Calculations on MgAl₂Te₄(0001) (R3̄m) with r2SCAN+rVV10 yield a γ_surf of 0.11 J/m^2.
With r2SCAN, we obtain for CuFe₈Ga₇Te₈O₄₈(0001) (P312) (remark: may be polar) a γ_surf of 1.91 J/m^2.